With GGA-PBE, we obtain for SnGe2SiO8 in P3 a theoretical lowest direct bandgap of 3.003 eV.

With GGA-PBE, we obtain for Cs2AgSbI6 in Fm-3m a theoretical lowest direct bandgap of 1.370 eV.

With HSE, we obtain for a sheet of BN a theoretical lowest direct bandgap of 6.131 eV.

Calculations on InGaAl4N6 in Cm (-2.25% uniaxial strain along [010]) with HSE06@PBE yield a theoretical lowest direct bandgap of 3.551 eV.

With BLYP, we obtain for Li2SrNb2O7 in I4/mmm (+2% biaxial strain in the (001) plane) a theoretical lowest direct bandgap of 1.852 eV.

Calculations on ordered Ge0.75Si0.25O2 in Cmmm (+3% biaxial strain in the (001) plane, other dimensions held) with HSE06@PBE yield a theoretical lowest direct bandgap of 3.530 eV.

Calculations on 27R-SiC (+1.5% uniaxial strain along [1-100]) with GGA-PBE yield a theoretical lowest direct bandgap of 3.129 eV. As measured, unstrained SiC (3C, F-43m) has a smallest direct gap of 6.0 eV (298 K).

Calculations on Na2O in Pn-3m with optB88-vdW yield a theoretical lowest direct bandgap of 0.709 eV.